We ran DFT-HSE06 on BaThO3 (Imma, #74) and found that its enthalpy of formation is -3.44 eV per atom.
We ran DFT-PBE on KCdSb (P63/mmc, #194) and found that its volume per atom is 36.1 Å^3/atom.
When Mn2CoH5Se (I4mm, #107) is calculated with r2SCAN+rVV10, the net magnetic moment μ is 0.00 μB per atom.
When Hf2CBr2 (R-3m, #166) is calculated with r2SCAN+rVV10, the volume per atom is 19.5 Å^3/atom.
We ran DFT-PBE on Cu2FeS4 (P-42m) and found that its volume per atom is 22.9 Å^3/atom.
We ran DFT-r2SCAN on CaSb2 (P4/nmm) and found that its volume per atom is 31.0 Å^3/atom.
We ran DFT-PBE on Na4AuB3O6 (Im-3m, #229) and found that its net magnetic moment μ is 0.00 μB per atom.
When KRhF7 (R3, #146) is calculated with DFT-r2SCAN, the highest magnetic moment on any atom is 1.12 μ_B, the magnetisation μ_0M is 0.26 T and the E(lowest non-FM order) − E(FM) is 4 meV per magnetic atom.
Measurements on HfS2 (P-3m1) find a density of 6.03 g/cm³. When HfS2 (P63/mmc, #194) is calculated with r2SCAN+D4, the crystallographic density D_x is 5.92 g/cm3 and the decomposition energy (negative if stable) is 244 meV per atom.
When NaBaTa2O6 (P4/mmm, #123) is calculated with DFT-r2SCAN, the shear modulus μ is 104 GPa and the elastic modulus (E) is 266 GPa.
When Mn3Ni4Al (I4/mmm, #139) is calculated with DFT-PBEsol, the crystallographic density D_x is 7.82 g/cm3 and the Fermi-level density of states is 0.72 per eV per atom.
When Zr3B4 (Immm, #71) is calculated with DFT-r2SCAN, the net magnetic moment μ is 0.04 μB per atom.
When alpha-NaN3 is calculated with DFT-HSE06, the computed minimum direct band gap is 5.80 eV.
We ran DFT-r2SCAN on CrAsO4 (Pnma) and found that its volume per atom is 11.2 Å^3/atom.
We ran r2SCAN+D4 on NbIBr3 (Immm, #71) and found that its enthalpy of formation is -0.95 eV per atom.
We ran DFT-r2SCAN on VCoAsTe (P3m1, #156) and found that its highest magnetic moment on any atom is 2.00 μ_B, its magnetisation μ_0M is 0.50 T, its absolute value of the spin polarization at E_F is 88 % and its E(lowest non-FM order) − E(FM) is 9 meV per magnetic atom.
When PbCl2 (Pnma) is measured, the band gap is 4.86 eV (orthorhombic, 5 K, from n=1 and n=2 excitons, assumed hydrogenic, exciton series). When cotunnite (PbCl2) is calculated with DFT-r2SCAN, the computed band gap E_g is 4.30 eV.
We ran G0W0 from r2SCAN on MgAl2H8 (P2, #3) and found that its computed minimum direct gap minus fundamental gap from G0W0, excluding exciton binding is 0.32 eV.
We ran r2SCAN+rVV10 on ReTcTe4 (P-1, #2) and found that its volume per atom is 25.7 Å^3/atom.
When Cs2Se3 (Cmc21, #36) is calculated with DFT-r2SCAN, the crystallographic density D_x is 4.27 g/cm3, the decomposition energy (negative if stable) is -40 meV per atom and the atomisation energy per atom is 2.79 eV per atom.
We ran r2SCAN+rVV10 on HfAsTe (Immm, #71) and found that its net magnetic moment μ is 0.00 μB per atom.
When BeZn2P2 (P42/nmc, #137) is calculated with DFT-HSE06, the computed minimum direct band gap is 1.13 eV.
We ran r2SCAN, contact part on γ-Fe2SiO4 (element: Fe) and found that its Fe contact hyperfine field B_c is 28.0 T.
When Ba2Pt4CuSn (I-42m, #121) is calculated with DFT-r2SCAN, the net magnetic moment μ is 0.00 μB per atom.